DFT results

Formula  Case  Theory  Remark  Result
β-phase Si3N4(0001) with surface group densities of 6.0 nm⁻² (NH2) and 6.0 nm⁻² (NH)  reaction N-H* + SiHCl3 → N-SiHCl2* + HCl (first ligand exchange), 1.50 nm² supercell  ωB97M-V//r2SCAN+rVV10  not checked against measurements  net reaction energy including product desorption, from separated reactants to separated products -0.23 eV; product-complex energy relative to the separated reactants (products adsorbed, not yet desorbed) -0.78 eV; product desorption energy 0.56 eV
elementary step CH3C(O)CC(CH3)O* + O* → CH3C(O)CC(CH2)O* + OH* on Mo(110)  -  rev-vdW-DF2  not checked against measurements  reaction energy for separately adsorbed reactants and products 0.92 eV